{"compound": "tetragonal AgPrScZn", "space_group": "P4mm", "system": "(110) surface, 4.7 Å film", "method": "GGA-PBEsol", "work function Φ [eV]": 3.67}